{"compound": "SiH3 adsorbed on Si-terminated tetragonal MoSi2(112) precovered with 5.6 I per nm²", "system": "1.24 nm² cell", "method": "RPBE//rev-vdW-DF2", "remark": "the same calculation in rev-vdW-DF2 missed its lab check on clean surfaces; the surface itself rearranges; the search may have missed a lower arrangement of the layer", "formation energy (against SiH4(g) and H2(g)) [eV]": 0.82, "change in adsorption energy from the clean surface (positive if weaker) [eV]": 1.33}
{"compound": "reaction Ir(MeCp)(cod)* → Ir(cyclo[C(CH2)CHCHCHCH])(cod)* + H* on Ir(111) precovered with 5.6 NH per nm²", "system": "1.61 nm² cell, cod: 1,5-cyclooctadiene", "method": "rev-vdW-DF2", "remark": "the layer has a lower arrangement that the search missed; the barrier may be too high, as the path starts above the reactants' lowest state; the search may have missed a lower arrangement of the layer", "C-H distance in the transition state (breaking bond) [Å]": 1.48, "magnitude of the transition state's imaginary frequency (rigid slab) [cm-1]": 913, "net Bader charge on the adsorbate in the transition state [e]": 0.00, "zero-point correction to the forward barrier [eV]": -0.16}
{"compound": "molybdenum monocarbide", "space_group": "#187", "system": "vanadium incorporated on the molybdenum sublattice", "method": "r2SCAN meta-GGA", "Bader charge of V [e]": 1.45, "magnetic moment of V [μB]": 0, "relaxation volume [Å³]": -2.2, "shortest V-C distance [Å]": 2.18, "shortest V-Mo distance [Å]": 2.79}
{"compound": "CoSi2", "space_group": "Fm-3m", "system": "cleavage through a sheet of Cu on Co sites in the (111) plane, fluorite-type structure, 2.05 Cu per nm² or 1 per 4 primitive cells of the plane, neutral cell, cut between atomic planes 1.53 Å apart, with Si outermost on both sides, with Cu in the crystal before cleaving", "method": "r2SCAN meta-GGA", "Bader charge of Cu [e]": -0.92, "shortest Cu-Si distance [Å]": 2.371, "expansion normal to the sheet [Å]": 0.02}
{"compound": "bixbyite In2O3", "space_group": "Ia-3", "system": "N on O's site next to Zn on In's site, in its lowest form at each charge", "method": "r2SCAN meta-GGA", "remark": "not checked against measurements", "relaxation volume (charge +3, Fermi level at the valence band top) [Å³]": 10.7, "relaxation volume (charge +3, Fermi level at the conduction band bottom) [Å³]": 26.9}
{"compound": "amorphous In-Ga-Zn oxide (In:Ga:Zn = 2:1:3)", "system": "O atom (bonded to 1 In and 2 Zn at 1.90 to 2.12 Å), defect-free, quenched sample 6", "method": "r2SCAN with semicore states", "remark": "such values missed their lab check; a learned potential made the glass", "quadrupole coupling C_Q of ¹⁷O [MHz]": 3.79}
{"compound": "clean W(110) surface", "system": "band of the symmetric W-C stretch of C bonded to Mo, O and three W (mixed with the skeletal bend at C bonded to Mo, O and three W; the lower in wavenumber of 2 such; one mode per cell) at the reacting site after the step Mo(CO)6 → Mo(CO)5* + CO*, A_cell = 1.1 nm²", "method": "r2SCAN+rVV10", "remark": "such values missed their lab check in r2SCAN+rVV10; the product may have lower forms", "harmonic wavenumber [cm-1]": 542}
{"compound": "alpha-alumina", "space_group": "#167", "system": "yttrium-carbon pair (Y_Al–C_O), charge +3, C1 symmetry, local vibrational mode: the 2nd highest of 2, mainly a stretch of O-C", "method": "r2SCAN meta-GGA", "remark": "its lab check passed, but had no case like this", "harmonic wavenumber [cm-1]": 943, "harmonic wavenumber (¹³C in place of ¹²C at the defect's C) [cm-1]": 924, "harmonic wavenumber (¹⁸O in place of ¹⁶O at an O 1.44 Å from the defect's C) [cm-1]": 932}
{"compound": "CH2C(CH2)NC* on Si-precovered Ni-terminated δ-Ni2Si(100) (cell axes ordered b < a < c, 7.6 Si per nm²)", "system": "lateral cell area: 1.05 nm²", "method": "RPBE//rev-vdW-DF2", "remark": "the same calculation in rev-vdW-DF2 missed its lab check on clean surfaces", "formation energy (against CH4(g), NH3(g) and H2(g)) [eV]": 6.63, "change in adsorption energy from the clean surface (positive if weaker) [eV]": 0.28}
{"compound": "clean Mo(110) surface", "system": "band of the antisymmetric C-H stretch of CH3 bonded to Pt (2 modes per cell) at the reacting site after the step Pt(MeCp)Me3 → Pt(MeCp)Me2* + Me*, A_cell = 1.1 nm²", "method": "r2SCAN+rVV10", "remark": "other bonds also changed, which the equation doesn't show; the product may have lower forms", "mean length of the stretching bonds [Å]": 1.093, "Cartesian force constant between the bond's two atoms (along the bond) [eV/Å²]": 30.2}
{"compound": "the third transition state in the aqueous cleavage of the Ga-As bond of Ga(OH)2(H2O)-AsH2 (a cluster model of GaAs) by HF", "system": "2 further explicit waters, etchant at 1 mol/L, a path on which the metal first binds the new group; at this point: Ga-As breaks", "method": "ωB97M-V/SMD//B3LYP-D4", "Ga-As Wiberg bond order (bond to the leaving group)": 0.08, "intrinsic atomic orbital charge on the central Ga [e]": 1.40, "intrinsic atomic orbital charge on the leaving As [e]": 0.13}
{"compound": "hydroxylated monoclinic HfO2(-111), with 2.3 terminal OH and 2.3 bridging OH per nm²", "system": "surface Hf atom (bonded to 6 O, and to N of the adsorbate; 1.4 Å below the adsorbate-free surface's top heavy atom; one of 2 alike) beside reacted W(NtBu)2(NMe2)2 (turned into C12H31N4OW (with OH from the slab, on Hf and O)), coverage 0.57 per nm²", "method": "HSE06 ΔSCF on r2SCAN+rVV10 geometries", "remark": "its lab check passed, but had no case like this; its calibration, in a metal, may not carry over; other products may be lower; less sure for a transition metal in a compound", "core-level Hf 4f7/2 binding energy (from the vacuum level of the adsorbate-free surface, calibrated to one measured line) [eV]": 21.38}
{"compound": "tantalum disilicide", "space_group": "#180", "system": "rhodium incorporated on the silicon sublattice (Rh_Si), chemical-potential range limited by precipitation of the pure elements or by vacancies forming spontaneously, without other compounds as competing phases", "method": "PBEsol on r2SCAN geometries", "remark": "not checked against measurements", "solution energy (Ta-rich, Rh from bulk Rh) [eV]": -0.06, "solution energy (Si-rich, Rh from bulk Rh) [eV]": 0.82}
{"compound": "amorphous In-Ga-O with In:Ga = 3:1", "system": "O atom (bonded to 2 In and 1 Ga; 2.87 Å from the defect) at interstitial H (charge +1; as a hydroxyl; nearest metals In at 2.4 Å, In at 2.6 Å, Ga at 2.8 Å, In at 2.8 Å and In at 3.0 Å)", "method": "LAK on r2SCAN geometries", "remark": "such values missed their lab check; a learned potential made the glass; includes a lasting rearrangement of the glass", "quadrupole coupling C_Q of ¹⁷O [MHz]": -2.73}
{"compound": "amorphous In-Ga-O with In:Ga = 2:1", "system": "In atom (with a share of the trapped electrons; neighbours O at 2.10, 2.29, 2.37 and 2.45 Å; H at 2.22 Å; nearest metal Ga at 2.71 Å; 1.76 Å from the defect) at an O vacancy with one H 2.8 Å away (charge -1; as H on metal; the missing O was bonded to 2 In and 2 Ga; the metals nearest to the vacant site are In at 1.8 Å, Ga at 1.9 Å, In at 2.2 Å, Ga at 2.5 Å and Ga at 3.6 Å)", "method": "r2SCAN ΔSCF", "remark": "not checked against measurements; a learned potential made the glass; metals trap two of the electrons, and in HSE06 such forms are almost never as stable as charge +1; includes a lasting rearrangement of the glass; without the cell's charged background, about 0.2 eV higher per unit of positive charge", "core-level In 3d binding-energy shift (relative to its element's mean in the defect-free film) [eV]": -0.15}
{"compound": "the aqueous equilibrium [Mn(H3SiO4)(H2O)5]⁺ ⇌ [Mn(H3SiO4)(OH)(H2O)4] + H⁺", "system": "ligand, in any protonation state: silicate", "method": "ωB97M-V/SMD//B3LYP-D4 with 12 explicit outer waters", "remark": "this method missed its lab check; the method's mean absolute error on like measurements is 1.6 log units", "pKa at 25 °C": 9.2, "standard Gibbs energy of reaction at 25 °C [kJ/mol]": 52.4}
{"compound": "amorphous In-Zn-O with In:Zn = 2:1", "system": "O atom (bonded to 2 In and 2 Zn at 1.95 to 2.24 Å), quenched sample no. 5, free of defects", "method": "LAK on r2SCAN geometries", "remark": "such values missed their lab check; a learned potential made the glass", "quadrupole coupling C_Q of ¹⁷O [MHz]": 2.54}
{"compound": "B1 magnesium oxide", "system": "silver incorporated on the magnesium sublattice (Ag_Mg), charge +1, spin 1, about Oh symmetry, nucleus: O with 5 Mg at 2.11 to 2.13 Å and 1 Ag at 2.15 Å, 2.15 Å from the atom with the most spin, mean of 6 alike", "method": "HSE06 hybrid DFT", "principal ¹⁷O hyperfine value (smallest in size) [MHz]": -9.40, "principal ¹⁷O hyperfine value (middle in size) [MHz]": -9.40, "principal ¹⁷O hyperfine value (largest in size) [MHz]": -59.4, "core-polarization part of the isotropic ¹⁷O hyperfine coupling [MHz]": 13.6}
{"compound": "gaseous AlH(NEtMe2)", "system": "name: (ethyldimethylamine)hydridoaluminium", "method": "G0W0@ωB97X-D3(BJ)//ωB97X-D3(BJ)", "remark": "not checked against measurements", "binding energy of occupied level 2 (counted from the highest, with levels of like energy grouped) [eV]": 10.1, "binding energy of occupied level 3 (counted from the highest, with levels of like energy grouped) [eV]": 12.1, "binding energy of occupied level 4 (counted from the highest, with levels of like energy grouped) [eV]": 13.0, "binding energy of occupied level 5 (counted from the highest, with levels of like energy grouped) [eV]": 13.3, "binding energy of occupied level 6 (counted from the highest, with levels of like energy grouped) [eV]": 13.7, "binding energy of occupied level 7 (counted from the highest, with levels of like energy grouped) [eV]": 14.0}
{"compound": "gaseous HfF(NMe2)", "system": "name: (dimethylamido)fluorohafnium", "method": "G0W0@ωB97X-D3(BJ)//ωB97X-D3(BJ)", "remark": "not checked against measurements", "binding energy of occupied level 7 (counted from the highest, with levels of like energy grouped) [eV]": 14.9, "binding energy of occupied level 8 (counted from the highest, with levels of like energy grouped) [eV]": 15.7, "binding energy of occupied level 9 (counted from the highest, with levels of like energy grouped) [eV]": 16.0, "binding energy of occupied level 10 (counted from the highest, with levels of like energy grouped) [eV]": 16.4, "binding energy of occupied level 11 (counted from the highest, with levels of like energy grouped) [eV]": 20.5, "binding energy of occupied level 12 (counted from the highest, with levels of like energy grouped) [eV]": 23.5}
{"compound": "single Pt adatom on the Nb(100) surface", "method": "transition-state theory on PBEsol with r2SCAN+rVV10's prefactor", "remark": "the same calculation in r2SCAN+rVV10 missed its lab check on barriers; the prefactor is assumed, and may be tenfold off", "rate per path of exchange with a surface atom (25 °C) [s⁻¹]": 4.5e-09, "rate per path of exchange with a surface atom (100 °C) [s⁻¹]": 6.3e-05, "rate per path of exchange with a surface atom (250 °C) [s⁻¹]": 3.4, "rate per path of exchange with a surface atom (400 °C) [s⁻¹]": 1400}
{"compound": "HCl/hydroxylated Y2O3(111) (bixbyite, 2.1 HCl per nm² adsorbed on a surface with 3.1 bridging OH per nm²)", "system": "A = 1.94 nm² per surface cell", "method": "r2SCAN+rVV10", "remark": "a rebuilt layer, which a real surface needn't reach; from a provisional projection", "mean ICOHP of the intact back bonds to O before the modification (surface Y bonded to 1 Cl of the added atoms) [eV]": -3.38, "mean ICOHP of the intact back bonds to O after the modification (surface Y bonded to 1 Cl of the added atoms) [eV]": -3.30}
{"compound": "zircon-type hafnium silicate", "system": "manganese incorporated on the hafnium sublattice (Mn_Hf), charge +2, spin 5/2, about Cs symmetry, nucleus: O with 1 Si at 1.72 Å and 1 Mn at 2.07 Å, 2.07 Å from the atom with the most spin", "method": "PBEsol on HSE06 geometries", "remark": "the sign means little, as η is near 1", "quadrupole coupling eQVzz/h of ¹⁷O [MHz]": 2.60}
{"compound": "Mo_Al substitutional defect at the coincidence interface between NiAl(110) and O-terminated SiO2(0001) (α-quartz)", "system": "1 solute per 1.74 nm², 15:8 surface unit cell match, twist angle 30°, SiO2 strain 2.9% and 0.8%", "method": "r2SCAN meta-GGA", "remark": "not checked against measurements; an idealized interface, with no sites tried inside the SiO2; the partner has distorted", "segregation energy from a substitutional site in bulk NiAl (negative if bound) (most stable site) [eV]": -0.66}
{"compound": "m-HfO2(010) with TiN(001) top and bottom electrodes and 7.5 additional O atoms per nm²", "system": "Hf atom (bonded to 6 O at 1.99 to 2.17 Å; 2.0 Å from the defect's centre; 3.1 Å into the monoclinic HfO2(010) from the electrode's outer plane) at an O vacancy (4.1 Å into the monoclinic HfO2(010) from the electrode's outer plane) in a stack", "method": "r2SCAN ΔSCF", "remark": "atoms' shifts narrowly missed their lab check; one small model of the interface; includes a wider rearrangement of the stack; atoms move off their sites; the defect has rebonded away from its first site; a lower structure may be missing; the frozen core made Hf's shifts 21% too large in test molecules", "core-level Hf 4f binding-energy shift (relative to the same atom without the defect) [eV]": 0.24}
{"compound": "carbon dangling bond (three silicon neighbors) with added chlorine near the interface between Al2O3 and the (0001) face of 4H-SiC", "system": "interface 2 (Al2O3 on the carbon face, (000-1), of 4H-SiC), 1.0 Å into the 4H-SiC", "method": "HISS", "remark": "one site in one model; the site was built around H, so may be tight; a lower structure may be missing; includes a wider rearrangement of the stack; involves a charge that breaks a bond of the interface's own; not checked against measurements", "passivation reaction energy (negative if exothermic) exchanging atoms with Cl2 molecules (Fermi level at mid-gap of 4H-SiC) [eV]": -2.20, "passivation reaction energy (negative if exothermic) from HCl, releasing 1/2 H2 (Fermi level at mid-gap of 4H-SiC) [eV]": -1.18}
{"compound": "nickel monosilicide", "space_group": "#62", "system": "vacancy-assisted iridium migration, starting pair Ir_Si–V_Si, lowest pair with Ir at Ni's site, cell axes with b < a < c, elemental or spontaneous-vacancy rich limits, no competing compounds", "method": "optB86b-vdW on r2SCAN geometries", "remark": "the same calculation in r2SCAN missed its lab check; diffusion in real samples may be far faster", "activation energy of diffusion with equilibrium vacancies (Ni-rich) [eV]": 1.32, "activation energy of diffusion with equilibrium vacancies (Si-rich) [eV]": 2.30}
{"compound": "Si(100)-(2×1) with H-saturated dimers (1 H on each dimer Si)", "system": "one impact of a neutral 50 eV Ar atom, perpendicular incidence, path 0.35 Å from H lying 1.4 Å above the top and 0.28 Å from Si lying at the top itself, slab temperature 0 K, depths referenced to the highest host atom, positive downward", "method": "r2SCAN molecular dynamics", "remark": "one trajectory, not a mean", "depth of the projectile (at 23.9 fs) [Å]": -1.04, "depth of the projectile (at 34.4 fs) [Å]": -0.56, "depth of the projectile (at 97.6 fs) [Å]": 0.33, "depth of the projectile (at 192.2 fs) [Å]": -0.55, "depth of the projectile (at 242.8 fs) [Å]": -1.55, "depth of the projectile (at 311 fs) [Å]": -3.16}
{"compound": "HZO", "space_group": "#7", "system": "yttrium incorporated on the hafnium sublattice (Y_Hf), polar orthorhombic phase, Hf and Zr in alternate (001) planes, charge 0, spin 1/2, about C1 symmetry, nucleus: O with 2 Hf at 2.13 to 2.21 Å, 1 Zr at 2.29 Å and 1 O at 2.36 Å, with the most spin", "method": "DD-PBE0 on HSE06 geometries", "remark": "a lower, rearranged state exists; the defect's images may have set the spin's place", "isotropic ¹⁷O hyperfine coupling a [MHz]": -47.9, "axial ¹⁷O hyperfine coupling b (A∥ = a + 2b) [MHz]": -93.7, "quadrupole coupling eQVzz/h of ¹⁷O [MHz]": -9.45, "net spin on the atom (in its Voronoi cell) [electrons]": 0.596}
{"compound": "gaseous Fe(PF3)3", "system": "name: tris(trifluorophosphine)iron", "method": "binary-encounter-Bethe (BEB) theory on G0W0 levels//ωB97X-D3(BJ)", "remark": "not checked against measurements", "total electron-impact ionization cross section at 70 eV [Å²]": 20.8, "total electron-impact ionization cross section at 100 eV [Å²]": 22.2, "total electron-impact ionization cross section at 200 eV [Å²]": 20.3, "total electron-impact ionization cross section at 500 eV [Å²]": 13.5, "total electron-impact ionization cross section at 1000 eV [Å²]": 8.61}
{"compound": "one Ca atom on free-standing monolayer 1H-MoS2 with O in place of both S atoms of one column", "method": "r2SCAN+rVV10", "remark": "this method missed its lab check; may not be converged", "binding energy (at its deepest site, against the free atom, positive if bound) [eV]": 2.59, "energy relative to the free atom (at the transition state for passing through) [eV]": 3.19, "energy relative to bulk Ca (at its deepest site) [eV]": -0.36, "energy relative to bulk Ca (at the transition state for passing through) [eV]": 5.43, "energy relative to an adatom on the pristine sheet (at its deepest site) [eV]": -0.83, "energy relative to an adatom on the pristine sheet (at the transition state for passing through) [eV]": 4.96}
{"compound": "amorphous Ga-Zn oxide (Ga:Zn = 1:5)", "system": "Zn atom (neighbours O at 1.86 and 1.92 Å; H at 1.67 and 2.10 Å; nearest metal Zn at 2.82 Å; 1.59 Å from the defect) at an O vacancy holding two H (charge 0; as two H on metals; the missing O was bonded to 1 Ga and 3 Zn; nearest metals Zn at 1.6 Å, Ga at 2.0 Å, Zn at 2.2 Å, Zn at 2.3 Å and Ga at 3.3 Å)", "method": "r2SCAN ΔSCF", "remark": "not checked against measurements; a learned potential made the glass", "core-level Zn 2p binding-energy shift (relative to its element's mean in the defect-free film) [eV]": 0.68}